First-principles data

Ge on Ga's site with added H near the interface of Al2O3 on GaN(0001), 3.5 Å into the GaN from interface 1, the Ga face, (0001), of GaN against Al2O3 by TASK (remark: one site in one model; a metastable level in HSE06; the same calculation in HSE06 missed its lab check) => Fermi level position above the GaN VBM where the stable charge state changes between +1 and 0 1.01 eV
an N vacancy with added H near the interface of SiO2 on the polar faces of GaN, 3.9 Å into the GaN from interface 1, the Ga face, (0001), of GaN against SiO2 by TASK (remark: one site in one model; a metastable level in HSE06; the same calculation in HSE06 missed its lab check) => Fermi level position above the GaN VBM where the stable charge state changes between +1 and 0 1.44 eV
a Ga vacancy near the interface of HfO2 on GaN(0001), 4.2 Å into the GaN from interface 2, the N face, (000-1), of GaN against HfO2, at a site bonded to 4 N by HSE06 (remark: one site in one model; the defect moves or rebonds away from this site; includes a wider rearrangement of the stack; this method missed its lab check) => Fermi level position above the GaN VBM where the stable charge state changes between +3 and -1 1.36 eV, E<sub>CBM</sub>(GaN) − ε(+3/-1) 1.85 eV, Fermi level above the amorphous HfO<sub>2</sub> VBM at which charge states +3 and -1 have equal formation energy 2.01 eV, (+3/-1) charge transition level below the CBM of amorphous HfO<sub>2</sub> 3.55 eV
an N vacancy near the interface of Si3N4 on the polar faces of GaN, 2.2 Å into the amorphous Si3N4 from interface 2, the N face, (000-1), of GaN against Si3N4, at a site bonded to 3 Si by HSE06 (remark: one site in one model; one charge is only metastable; the glass itself may hold the carrier; this method missed its lab check) => Fermi level position above the GaN VBM where the stable charge state changes between 0 and -1 3.90 eV, E<sub>CBM</sub>(GaN) − ε(0/-1) -0.69 eV, Fermi level above the amorphous Si<sub>3</sub>N<sub>4</sub> VBM at which charge states 0 and -1 have equal formation energy 3.55 eV, (0/-1) charge transition level below the CBM of amorphous Si<sub>3</sub>N<sub>4</sub> 0.89 eV
V_GaH_2 complex near the Al<sub>2</sub>SiO<sub>5</sub>/GaN(0001) interface, 3.5 Å into the GaN from interface 1, the Ga face, (0001), of GaN against Al2SiO5 by HSE06 (remark: one site in one model; a metastable level; includes a wider rearrangement of the stack; an unsure charge correction; this method missed its lab check) => Fermi level position above the GaN VBM where the stable charge state changes between +3 and +2 1.72 eV